Computed values

compound	symmetry	case	theory	result
orthorhombic Cd2SiO4	Fddd, no. 70	-	r²SCAN	density 6.01 g/cc; E_hull (compound itself excluded from the hull) -13 meV/atom; cohesive energy per atom 4.67 eV per atom
tetragonal Sr3PbSe2S2	P4/mmm, no. 123	-	HSE06	calculated E_g^dir 1.76 eV
Li4Ca(O2)3	P-6c2	(0001) surface	r2SCAN+rVV10	ionization potential (IP) 3.88 eV
tetragonal Cu2ZnTiTe4 (copper zinc titanium telluride)	P-42m, no. 111	temperature: 900, bands: hse06, carriers: holes, doping: 19	phonons at Γ and the response to a field (r2SCAN)	DC dielectric constant specified in the AMSET settings 9.2; effective polar phonon energy 19 meV
monoclinic Na2In2Sb7As	P21/m, no. 11	-	HSEsol	magnetization M 0.00 μ_B/atom
LiCoSiO4	C2	-	r2SCAN+U	magnetization M 0.00 μ_B/atom
orthorhombic MgGa2O4 (magnesium gallium oxide)	Imma, no. 74	-	r²SCAN	modulus of elasticity in shear 99 GPa; Young's modulus E 252 GPa
monoclinic NaAsSeS	Pm, no. 6	-	HSE06	calculated E_g^dir 0.68 eV
tetragonal LiZr2Ge2 (lithium zirconium germanide)	P4/mbm, no. 127	-	r²SCAN	density 6.08 g/cc; E_hull (compound itself excluded from the hull) 87 meV/atom; cohesive energy per atom 4.83 eV per atom; electronic DOS g(E_F) 0.27 per eV per atom
Ru2Ir	P63/mmc	wavelength: 633, thickness: 10	PBEsol, from the optical spectrum	plasma frequency of the conduction electrons 8.25 eV
rhombohedral MgTi4O3 (magnesium titanium oxide)	R-3m, no. 166	(01-15) facet	r²SCAN	surface energy σ 1.91 J/m²
trigonal AlHf4N5 (aluminum hafnium nitride)	P3m1, no. 156	-	r²SCAN	V/N 11.5 Å³/atom
cubic MgHfF6 (magnesium hafnium fluoride)	Fm-3m, no. 225	-	Boltzmann equation in the hybrid HSE06	κ_C/(κ_P + κ_C) at 300 K (phonon BTE, HSE06) 10.53 %; lattice thermal conductivity anisotropy ratio κ_max/κ_min at 300 K (BTE, HSE06) 1.00; min. principal κ_L (300 K, BTE, HSE06) 3.75 W/mK; mean relative phonon linewidth at 300 K (BTE, HSE06) 4.85 %; Tr(κ_ph)/3 at 300 K at the HSE06 level 3.8 W/mK
ZnAl3As3S	Pmn21	-	HSEsol	formation energy from the elements -0.66 eV per atom
Tl2Zn3S4	Ibam	-	r2SCAN+rVV10	dn_avg/dP 25.10 10⁻³ per GPa; maximum stress-optic coefficient 85.4 per TPa; maximum acousto-optic figure of merit M_2 for longitudinal waves 45.33 10⁻¹⁵ s³/kg; max. Brillouin FOM (n⁷p²/ρv) 1041.5 10⁻⁹ m² s/kg
orthorhombic K5Cu3O4 (potassium copper oxide)	Cmcm, no. 63	-	r2SCAN+U	magnetization M 0.00 μ_B/atom
CuSn2SbTe4	R3m	carriers: holes, per-atom: 0.05	PBEsol	T_c at a hole doping level of 0.05 per atom 1.3 K; anisotropic T_c at a doping of 0.05 holes per atom 1.6 K; λ at 0.05 holes/atom 0.56; ω_log at 0.05 holes/atom 6.7 meV
monoclinic BaLaLuTiO6	Pc, no. 7	-	MPB, on r2SCAN with the gap of HSE06	min. wavelength for anomalous dispersion (negative β_2) in a waveguide 597 nm
CaV4O11	Cmcm	(010) surface	r²SCAN	ionization potential (IP) 8.73 eV
tetragonal Tb5Fe12As7 (terbium iron arsenide)	P4/mmm, no. 123	-	r²SCAN	formation energy from the elements -0.76 eV per atom
cubic Rb4HgGa12Sb6P4	I-43m, no. 217	-	r²SCAN	V/N 25.0 Å³/atom
orthorhombic Ga2Ti8GeO21	Imm2, no. 44	-	B3LYP	calculated band gap with SOC 4.95 eV; density 3.50 g/cc; E_hull (compound itself excluded from the hull) 75 meV/atom
ZnInGaGeAs4	I-4	carriers: holes	HSE06	HSE06 hole effective mass along the lightest direction 0.38 m0; largest eigenvalue of the HSE06 hole effective mass tensor 0.41 m0; assured hole density-of-states effective mass (HSE06) 0.48 m0; hole Fermi surface complexity factor (HSE06) 1.3; assured p-type complexity factor at the HSE06 level 1.3; min[E_VB1(k) − E_VB2(k)] for the top two valence bands near the VBM (HSE06) 0.03 eV
orthorhombic AlSbO4	Pbcn, no. 60	-	r²SCAN	bulk modulus K 238 GPa